Simulation summary

When Cl_O (next to 1 Ge and 2 Si) in ordered Ge₀.₅Si₀.₅O₂ in Cmmm, no. 65 (1 in 16) is calculated with PBE+D3(BJ) (remark: doubtful), the net spin magnetisation per cell is 0.000 μB and the largest on-site spin moment is 0.000 μB. When a neutral Sn vacancy (site 2 of 2) in MgCdSn2O6 in R3 (40-atom cell) is calculated with DFT (r2SCAN), the net spin magnetisation per cell is 4 μB and the largest on-site spin moment is 0.547 μB. When neutral V_Si in Si₂N₂O in Cmc2₁, no. 36 (30-atom cell) is calculated with r2SCAN+D3(BJ), the net spin magnetisation per cell is 4 μB and the largest on-site spin moment is 0.613 μB. We ran DFT-PBE on Al substituting for Si in TiSiO4 in I-4 (1 in 4) (remark: doubtful) and found that its net spin magnetisation per cell is 0.173 μB and its largest on-site spin moment is 0.010 μB. When neutral V_Fe in Ga₃Fe in P4₂/mnm, no. 136 (32-atom cell) is calculated with DFT-PBE (remark: doubtful: the moment doesn't fit the electron count, so bands are partly filled on this k-mesh), the net spin magnetisation per cell is 1.334 μB and the largest on-site spin moment is 0.634 μB. When substitutional vanadium on the Ti site in TiO₂ in Imma, no. 74 (under +3% of biaxial strain in the (100) plane, 1 in 10) is calculated with DFT (r2SCAN), the net spin magnetisation per cell is 1 μB and the largest on-site spin moment is 0.764 μB. When N_O (site 2 of 3) in HfSi₃O₈ in C2/m, no. 12 (12.5% N) is calculated with WC, the net spin magnetisation per cell is 1 μB and the largest on-site spin moment is 0.650 μB. We ran r2SCAN+D3(BJ)-ATM on neutral V_Al in AlInSc₂O₆ in R3, no. 146 (40-atom cell) and found that its net spin magnetisation per cell is 3 μB and its largest on-site spin moment is 0.540 μB. When Se_Br in RbBr in P4/mmm, no. 123 (under +1% of biaxial strain in the (001) plane, 12.5% Se) is calculated with DFT (LDA), the net spin magnetisation per cell is 1 μB and the largest on-site spin moment is 0.448 μB. We ran DFT-PBEsol on Fe_Sn (site 1 of 2) in Sn₃SrBa₂O₉ in P4/mmm, no. 123 (1 in 6) (remark: doubtful) and found that its net spin magnetisation per cell is 3.998 μB. We ran DFT (r2SCAN) on Ta_Zr (site 2 of 2) in ordered Hf₀.₂₅Zr₀.₇₅O₂ in P4̄m2, no. 115 (16.7% Ta) and found that its net spin magnetisation per cell is 1 μB and its largest on-site spin moment is 0.701 μB. When neutral V_N (site 3 of 8) in ordered Si₀.₅Ge₂.₅N₄ in Pm, no. 6 (28-atom cell) is calculated with HSEsol (remark: doubtful), the net spin magnetisation per cell is 0.001 μB and the largest on-site spin moment is 0.000 μB. When Sn_Bi in BiNbLi₂O₆ in R3̄, no. 148 (1 in 4) is calculated with RPBE (remark: doubtful: the moment doesn't fit the electron count, so bands are partly filled on this k-mesh), the net spin magnetisation per cell is 0.862 μB and the largest on-site spin moment is 0.065 μB. We ran hybrid DFT (HSE06) on S substituting for As (site 5 of 6) in Ga2AlAs3 in Cm (8.33% S) (remark: doubtful) and found that its net spin magnetisation per cell is 0.000 μB and its largest on-site spin moment is 0.000 μB. When In_Si (site 3 of 3) in TiSiC₂ in P3m1, no. 156 (16.7% In) is calculated with optB88-vdW (remark: doubtful), the net spin magnetisation per cell is 0.306 μB and the largest on-site spin moment is 0.195 μB. We ran DFT (r2SCAN) on In_Sn (4-fold site) in Sn₃N₄ in I4₁/amd, no. 141 (1 in 12) and found that its net spin magnetisation per cell is 0.993 μB and its largest on-site spin moment is 0.107 μB. We ran DFT-PBEsol on Bi_Mg in ordered Mg₂Si₀.₅Ge₀.₅ in P4/mmm, no. 123 (1 in 16) (remark: doubtful) and found that its net spin magnetisation per cell is 0.001 μB and its largest on-site spin moment is 0.000 μB. When Co replacing Na (5-fold site) in BiNaSeTe in #156 (1 in 8) is calculated with DFT-PBE, the net spin magnetisation per cell is 2.002 μB and the largest on-site spin moment is 1.994 μB. When neutral V_Sb in MnRbSb in P4/nmm, no. 129 (under -1.5% of biaxial strain in the (001) plane (on the ordered crystal's own axes), 24-atom cell) is calculated with DFT-PBE (remark: doubtful), the net spin magnetisation per cell is 0.333 μB and the largest on-site spin moment is 4.257 μB. When neutral Hᵢ in MgKP in Cmme, no. 67 (under -4.5% of biaxial strain in the (110) plane (on the ordered crystal's own axes), 24-atom cell) is calculated with DFT-PBEsol (remark: doubtful), the net spin magnetisation per cell is 1 μB. When neutral V_Al (site 2 of 2) in InAl₂ScO₆ in R3, no. 146 (40-atom cell) is calculated with DFT-PBEsol, the net spin magnetisation per cell is 3 μB and the largest on-site spin moment is 0.311 μB. When neutral Sb_Sn in a sheet of SnSb₂Te₄ (28-atom cell) is calculated with vdW-DF (remark: doubtful), the net spin magnetisation per cell is 0.498 μB and the largest on-site spin moment is 0.104 μB. When Ge_Al in AlTlF₄ in I4/mcm, no. 140 (1 in 4) is calculated with DFT-PBE, the net spin magnetisation per cell is 1 μB and the largest on-site spin moment is 0.392 μB. We ran PBE+D4 on S_Cl in LiCl in R3̄m, no. 166 (under +1% of biaxial strain in the (111) plane, 3.7% S) and found that its net spin magnetisation per cell is 1 μB and its largest on-site spin moment is 0.852 μB. We ran r2SCAN0 on O substituting for P in Al4PAs3 in R3m (1 in 4) (remark: doubtful) and found that its net spin magnetisation per cell is 0.500 μB and its largest on-site spin moment is 0.092 μB. When As_S (next to 3 Hg and 1 Zn) in Zn₂HgMgS₄ in P3m1, no. 156 (1 in 16) is calculated with DFT-PBEsol (remark: doubtful: the moment doesn't fit the electron count, so bands are partly filled on this k-mesh), the net spin magnetisation per cell is 0.555 μB and the largest on-site spin moment is 0.100 μB. We ran RPBE on neutral V_Ni in NiO in R3̄m, no. 166 (28-atom cell) and found that its net spin magnetisation per cell is 0.000 μB and its largest on-site spin moment is 1.391 μB. We ran DFT-PBE on neutral Hᵢ in ordered Hf₀.₇₅Zr₀.₂₅O₂ in I4̄2m, no. 121 (24-atom cell) (remark: doubtful) and found that its net spin magnetisation per cell is 0.238 μB and its largest on-site spin moment is 0.041 μB. We ran DFT (r2SCAN) on neutral V_Ga (site 2 of 2) in NbGa₂SbO₈ in Cm, no. 8 (36-atom cell) and found that its net spin magnetisation per cell is 3 μB and its largest on-site spin moment is 0.827 μB. When a neutral Mg vacancy (site 2 of 2) in Mg3Zn5O8 in Amm2 (32-atom cell) is calculated with PBE+rVV10L (remark: doubtful: the moment doesn't fit the electron count, so bands are partly filled on this k-mesh), the net spin magnetisation per cell is 1.875 μB and the largest on-site spin moment is 0.326 μB. When Zn_Ga in Al₂GaInN₄ in P3m1, no. 156 (1 in 4) is calculated with DFT (r2SCAN) (remark: doubtful), the net spin magnetisation per cell is 0.250 μB and the largest on-site spin moment is 0.069 μB. When As_S (site 5 of 5) in Zn₄Mg₂S₅Se in P3m1, no. 156 (1 in 15) is calculated with rSCAN, the net spin magnetisation per cell is 1 μB and the largest on-site spin moment is 0.320 μB.